First-principles data

RbSnAs (#186), on the lattice of KSnAs
functional: DFT (PBEsol)
mean distance to the nearest neighbour: 2.905 Å
mean distance from the Rb site to its 6 nearest neighbours: 3.469 Å

Zr2TaHfN4 (#187), on the lattice of Zr2TaNbN4
functional: DFT (PBEsol)
mean distance to the nearest neighbour: 2.213 Å
mean distance from the Hf site to its 6 nearest neighbours: 2.222 Å

SrSe (#225), on the lattice of CaSe
functional: DFT (PBEsol)
mean distance to the nearest neighbour: 2.938 Å
mean distance from the Sr site to its 6 nearest neighbours: 2.938 Å

rutile SnO2, -2.4% biaxial strain in the (001) plane, other dimensions held
functional: DFT (PBEsol)
mean distance to the nearest neighbour: 2.018 Å
shortest distance from O to its first shell of neighbours: 2.018 Å
longest distance from O to its first shell of neighbours: 2.055 Å

GaP, on the lattice of GaAs
functional: DFT (PBEsol)
mean distance to the nearest neighbour: 2.452 Å
mean distance from the P site to its 4 nearest neighbours: 2.452 Å

TiVB2 (#123), on the lattice of TiVC2
functional: DFT (PBEsol)
mean distance to the nearest neighbour: 2.096 Å
mean distance from the B site to its 6 nearest neighbours: 2.101 Å

ordered GaP0.5Sb0.5 (#122), on the lattice of Ga2PAs
functional: DFT (PBEsol)
mean distance to the nearest neighbour: 2.344 Å
mean distance from the Sb site to its 4 nearest neighbours: 2.535 Å

ZnSiN2 (#160), -4.5% biaxial strain in the (0001) plane, other dimensions held
functional: DFT (PBEsol)
mean distance to the nearest neighbour: 1.738 Å
shortest distance from N to its first shell of neighbours: 1.625 Å
longest distance from N to its first shell of neighbours: 2.009 Å

TiAgCu2 (#119), on the lattice of TiAgAl2
functional: DFT (PBEsol)
mean distance to the nearest neighbour: 2.748 Å
mean distance from the Cu site to its 12 nearest neighbours: 2.830 Å

HfPd2Ga (Fm-3m), on the lattice of HfPd2Al
functional: DFT (PBEsol)
mean distance to the nearest neighbour: 2.748 Å
mean distance from the Ga site to its 8 nearest neighbours: 2.748 Å

LuRu2Si2 (#139), on the lattice of LaRu2Si2
functional: DFT (PBEsol)
mean distance to the nearest neighbour: 2.561 Å
mean distance from the Lu site to its 18 nearest neighbours: 3.282 Å

calcite-type MgCO3, +1.6% biaxial strain in the (10-10) plane, other dimensions held
functional: DFT (PBEsol)
mean distance to the nearest neighbour: 1.458 Å
shortest distance from C to its first shell of neighbours: 1.295 Å
longest distance from C to its first shell of neighbours: 1.296 Å

SrC2 (I4/mmm), on the lattice of CaC2
functional: r2SCAN meta-GGA
mean distance to the nearest neighbour: 1.689 Å
mean distance from the Sr site to its 10 nearest neighbours: 2.763 Å

Na3As-type Li3P, -1% biaxial strain in the (0001) plane
functional: DFT (PBEsol)
remark: doubtful
mean distance to the nearest neighbour: 2.443 Å
longest distance from P to its first shell of neighbours: 2.704 Å

AgTi3 (#139), on the lattice of AgAl3
functional: DFT (PBEsol)
mean distance to the nearest neighbour: 2.854 Å
mean distance from the Ti site to its 12 nearest neighbours: 2.854 Å

Nb2Zr2CN (P4mm), on the lattice of Nb2W2CN
functional: DFT (PBEsol)
mean distance to the nearest neighbour: 2.043 Å
mean distance from the Zr site to its first shell of neighbours: 2.068 Å